formula	symmetry	functional	result
triclinic Sr₂ZnIrO₆	#2	r2SCAN	electron effective mass m* 2.00 m0
monoclinic RbCO₂N₅	#9	r2SCAN	elastic stiffness C11 30.4 GPa; elastic stiffness C12 12.7 GPa; elastic stiffness C13 10.4 GPa; elastic stiffness C22 21.6 GPa; elastic stiffness C23 11.7 GPa; elastic stiffness C33 19.4 GPa
cubic V₆FePd	#200	r2SCAN	atomic volume 13.1 A^3/atom
K4Pu3TiTe8	R-3m	r2SCAN+rVV10	electric field gradient (EFG) V_zz at titanium nuclei 6.67 ×10²¹ V/m²; Ti quadrupolar asymmetry parameter η_Q 0.04; magnitude of the Ti quadrupole coupling constant 39.8 MHz; Ti NQR frequency ν_NQR (highest line) 8.53 MHz